double perovskite Sr2AlNbO6 / GGA-PBEsol / static k value 28.1; vs experiment: static permittivity 19 (ceramic, at 8.3 GHz, sintered in oxygen)
MgGeS2 in R-3m / GGA-PBEsol (remark: doubtful) / static k value 83.3
Ag2AlGaS2Te2 in P1 / r²SCAN / static k value 9.9
Cd2Mg3ZnTe6 in P1 / GGA-PBEsol / static k value 9.6
InGaY2N4 in R3m, +2.4% [11-20] uniaxial strain / GGA-PBEsol (remark: doubtful) / static k value 14.3
Sb2SiO5 in Cmc21 / r²SCAN (remark: doubtful: it relaxed to a cell whose proportions differ from the given one's by over 8%) / static k value 22.3
BiGaTeO6 in P312 / r2SCAN+D3(BJ) / static k value 22.6
BeZn4S5 in I-4m2 / GGA-PBEsol / static k value 8.8
Cs6Au2IBr3 in C2 / GGA-PBEsol / static k value 6.2
ZnGa2STe2Se in P1 / r²SCAN / static k value 10.7
RbIF2 in C2/m / r²SCAN / static k value 5.1
CsMg4PAs2 in P4/mmm, -1% biaxial strain in the (100) plane / GGA-PBEsol (remark: doubtful) / static k value 13.5
NaB2NbO6 in R-3 / N12 / static k value 14.0
BeMgCd2TeSe3 in Cm / GGA-PBEsol (remark: doubtful) / static k value 9.9
BeMgCd2Te3Se in Cm / r²SCAN / static k value 9.5
CdAl2Se3Te in P1 / GGA-PBEsol / static k value 9.8